[DFT (r2SCAN)] orthorhombic LiGaSe₂: total magnetic moment per atom = 0.00 μB per atom
[DFT (r2SCAN)] BaIr3Ga2 (space group P6/mmm): volume per atom = 18.4 A^3/atom